First-principles data

Crystal, Symmetry, Functional, Shear elastic modulus [GPa], Modulus of elasticity [GPa]
trigonal Rb3NaRu2O8, P-3m1, r2SCAN, 17, 43
orthorhombic MnSnSb2O8, Cmmm, r2SCAN, 87, 226
orthorhombic K2MoF5, P212121, r2SCAN+U, 15, 39
orthorhombic LiSb3O4I2, Amm2, r2SCAN+rVV10, 31, 77
orthorhombic FeNb2O6, Pbcn, r2SCAN, 63, 167
cubic LiPdCdIn, F-43m, r2SCAN, 31, 84
rhombohedral MgIn2N2, R-3m, r2SCAN, 63, 160
PdIn24As7Se48, P1, r2SCAN+rVV10, 10, 27
Rb2LiDyBr6, Fm-3m, r2SCAN+rVV10, 12, 31
monoclinic Ir2Ge5, C2/c, r2SCAN, 66, 172
ZrGeTe3, C2/m, r2SCAN+rVV10, 14, 37
rhombohedral SrPbS2, R-3m, r2SCAN, 32, 81
hexagonal Zr5Ir3, P6122, r2SCAN, 48, 130
Ti2TaAlC2, P63/mmc, r2SCAN, 134, 322
tetragonal Y4MgCdGe4, P4/mbm, r2SCAN, 58, 139
monoclinic RhBe16Sn15As32, P2, r2SCAN, 43, 108